DFT results

[ωB97X-D3(BJ)] bimolecular gas-phase insertion step SiF2 + RhCl(PF3)2 → Rh(SiClF2)(PF3)2 (remark: the bond is only partly broken in the product): d(Rh–Cl) of the broken bond in the product = 2.49 Å, Rh–Cl Mayer bond order in the product (broken bond) = 0.40, r(Rh–Si) for the bond formed in the product = 2.24 Å, Mayer bond order of the product's new rhodium–silicon bond = 0.96, r(Si–Cl) for the bond formed in the product = 2.16 Å, Mayer bond order of the product's new silicon–chlorine bond = 0.87
[ωB97X-D3(BJ)] first-order saddle point on the gas-phase ligand-exchange pathway from RhCl3 + BH3 to RhHCl2 + BH2Cl, singlet path, step 1 of 2: Rh-Cl bond length (bond that breaks during the reaction) = 2.28 Å, MBO of the Rh–Cl bond that breaks in the reaction = 0.67, B-H bond length (bond that breaks during the reaction) = 1.36 Å, MBO of the B–H bond that breaks in the reaction = 0.58, separation of the rhodium and hydrogen atoms between which the reaction forms a bond = 1.72 Å, MBO of the Rh–H bond that forms in the reaction = 0.37
[ωB97X-D3(BJ)] the gas-phase ligand exchange Rh(C2H4)2Cp + AlCl3 → Rh(C2H4)2Cl + AlCpCl2: Rh–Cl internuclear separation for the new bond in the first-listed product = 2.27 Å, Mayer bond index for the Rh-Cl bond formed in the first product = 0.83, Hirshfeld stockholder charge on the first product's rhodium atom = 0.38 e, r(Al–C) for the bond formed in the second product = 2.19 Å, Mayer bond order of the second product's new aluminum–carbon bond = 2.18, partial atomic charge of aluminum in the second product (Hirshfeld method) = 0.46 e
[ωB97X-D3(BJ)] first-order saddle point on the gas-phase ligand-exchange pathway from RhCl(CO)2 + Si2H6 to RhH(CO)2 + SiH3SiH2Cl, singlet path, step 2 of 2: Rh-Cl bond length (bond that breaks during the reaction) = 2.36 Å, MBO of the Rh–Cl bond that breaks in the reaction = 0.49, Si-H bond length (bond that breaks during the reaction) = 2.51 Å, MBO of the Si–H bond that breaks in the reaction = 0.07, separation of the rhodium and hydrogen atoms between which the reaction forms a bond = 1.59 Å, MBO of the Rh–H bond that forms in the reaction = 0.80
[ωB97X-D3(BJ)] TS of the silylation RhCl(CO)2(g) + SiH2Cl2(g) → Rh(SiHCl2)(CO)2(g) + HCl(g), singlet path, step 2 of 2: Rh-Cl bond length (bond that breaks during the reaction) = 2.41 Å, MBO of the Rh–Cl bond that breaks in the reaction = 0.54, H-Si bond length (bond that breaks during the reaction) = 2.72 Å, MBO of the H–Si bond that breaks in the reaction = 0.00, separation of the rhodium and silicon atoms between which the reaction forms a bond = 2.32 Å, MBO of the Rh–Si bond that forms in the reaction = 0.85
[ωB97X-D3(BJ)] complex formed between RhCl(PF3)2 and SiH3 prior to the gas-phase abstraction yielding Rh(PF3)2 and SiH3Cl, doublet: Rh-Cl bond length (bond that breaks during the reaction) = 2.28 Å, MBO of the Rh–Cl bond that breaks in the reaction = 0.94, separation of the silicon and chlorine atoms between which the reaction forms a bond = 3.10 Å, MBO of the Si–Cl bond that forms in the reaction = 0.07
[ωB97X-D3(BJ)] TS of the silylation RhCl(PF3)2(g) + SiH2Cl2(g) → Rh(SiHCl2)(PF3)2(g) + HCl(g), singlet path, step 1 of 2: Rh-Cl bond length (bond that breaks during the reaction) = 2.31 Å, MBO of the Rh–Cl bond that breaks in the reaction = 0.85, H-Si bond length (bond that breaks during the reaction) = 2.24 Å, MBO of the H–Si bond that breaks in the reaction = 0.14, separation of the rhodium and silicon atoms between which the reaction forms a bond = 2.27 Å, MBO of the Rh–Si bond that forms in the reaction = 0.96
[ωB97X-D3(BJ)] gas-phase protolysis Rh(C2H4)2Cp + HCl → Rh(C2H4)2Cl + CpH: Rh–Cl internuclear separation for the new bond in the first-listed product = 2.27 Å, Mayer bond index for the Rh-Cl bond formed in the first product = 0.83, Hirshfeld stockholder charge on the first product's rhodium atom = 0.38 e, r(H–C) for the bond formed in the second product = 1.11 Å, Mayer bond order of the second product's new hydrogen–carbon bond = 0.92
[ωB97X-D3(BJ)] bimolecular gas-phase insertion step SiH2 + RhCl3 → Rh(SiH2Cl)Cl2: d(Rh–Cl) of the broken bond in the product = 3.43 Å, Rh–Cl Mayer bond order in the product (broken bond) = 0.05, r(Rh–Si) for the bond formed in the product = 2.34 Å, Mayer bond order of the product's new rhodium–silicon bond = 0.88, r(Si–Cl) for the bond formed in the product = 2.05 Å, Mayer bond order of the product's new silicon–chlorine bond = 1.15
[ωB97X-D3(BJ)] the transition state of the gas-phase ligand exchange RhCl(CO)2 + SiH2I2 → RhI(CO)2 + SiH2ClI, singlet path: bond-breaking Rh···Cl distance = 2.37 Å, bond order (Mayer) of the Rh–Cl bond undergoing cleavage = 0.49, bond-breaking Si···I distance = 2.73 Å, bond order (Mayer) of the Si–I bond undergoing cleavage = 0.65, forming Rh–I bond length = 2.59 Å, Mayer bond order of the developing rhodium–iodine bond = 0.65
[ωB97X-D3(BJ)] gaseous RhClBr2⁺, quartet, cation of: dibromochlororhodium (remark: a ground state's spin is unsure; the ion may have a lower form): Rh–Cl distance = 2.133 Å, shortest centre–ligand Rh–Br bond distance = 2.226 Å, center-to-ligand d_max(Rh–Br) = 2.256 Å, θ(Br–Rh–Br) = 104 degrees, narrowest Br–Rh–Cl angle = 106 degrees, maximum Br–Rh–Cl valence angle = 150 degrees
[ωB97X-D3(BJ)] the gas-phase ligand exchange Rh(CH2CHCH2)3 + AlCl3 → Rh(CH2CHCH2)2Cl + Al(CH2CHCH2)Cl2: Rh–Cl internuclear separation for the new bond in the first-listed product = 2.34 Å, Mayer bond index for the Rh-Cl bond formed in the first product = 0.78, Hirshfeld stockholder charge on the first product's rhodium atom = 0.38 e, r(Al–C) for the bond formed in the second product = 1.94 Å, Mayer bond order of the second product's new aluminum–carbon bond = 1.52, partial atomic charge of aluminum in the second product (Hirshfeld method) = 0.48 e
[ωB97X-D3(BJ)] metathesis reaction RhCl(PF3)2 + BH3 → RhH(PF3)2 + BH2Cl in the gas phase: reacting Rh-Cl bond length in reactant 1 = 2.26 Å, Mayer bond order (MBO) of the reactive Rh–Cl bond in the first reactant = 0.86, Rh partial charge in the first reactant (Hirshfeld scheme) = 0.13 e, B–H bond length (reacting bond, second reactant) = 1.20 Å, second-reactant Mayer bond order for the B–H bond that undergoes reaction = 0.98, Hirshfeld atomic charge q(B) in the second reactant = 0.18 e
[ωB97X-D3(BJ)] gaseous RhCl(PF3)2⁻, doublet, anion of: chlorobis(trifluorophosphine)rhodium: Rh–Cl distance = 2.353 Å, rhodium–phosphorus distance (centre to ligand) = 2.111 Å, narrowest Cl–Rh–P angle = 131 degrees, maximum Cl–Rh–P valence angle = 136 degrees, θ(P–Rh–P) = 93 degrees
[ωB97X-D3(BJ)] gas-phase RhCl3···Al(C2H5)3 adduct formed prior to ligand exchange to Rh(C2H5)Cl2 and Al(C2H5)2Cl, singlet: Rh-Cl bond length (bond that breaks during the reaction) = 2.24 Å, MBO of the Rh–Cl bond that breaks in the reaction = 1.01, Al-C bond length (bond that breaks during the reaction) = 2.00 Å, MBO of the Al–C bond that breaks in the reaction = 0.65, separation of the rhodium and carbon atoms between which the reaction forms a bond = 2.30 Å, MBO of the Rh–C bond that forms in the reaction = 0.48
[ωB97X-D3(BJ)] complex formed between RhCl(CO)2 and SiH3 prior to the gas-phase abstraction yielding Rh(CO)2 and SiH3Cl, doublet: Rh-Cl bond length (bond that breaks during the reaction) = 2.28 Å, MBO of the Rh–Cl bond that breaks in the reaction = 0.88, separation of the silicon and chlorine atoms between which the reaction forms a bond = 3.06 Å, MBO of the Si–Cl bond that forms in the reaction = 0.08